{"compound": "SrLaFeO4", "space_group": "#63", "method": "DFT-PBE", "formation energy [eV/atom]": -2.5}
{"compound": "Al3GaN4", "space_group": "#156", "method": "PET-MAD-S 1.6 (machine-learned potential)", "formation energy [eV/atom]": -1.4}